Computed values

formula, space group, case, method, remark, net spin magnetisation per cell [μ_B], max. atomic spin moment ms [μ_B]
ordered In0.25Ga0.75Se, P3m1, "substitutional phosphorus impurity at the selenium site (site 4 of 4), substitution level 1/16", PBEsol+D3, doubtful, 0.209, 0.016
AlGa5As6, P3m1, "substitutional iron impurity at the gallium site (site 3 of 5), substitution level 1/15", PBEsol, "doubtful: the moment doesn't fit the electron count, so bands are partly filled on this k-mesh", 3.96, 2.907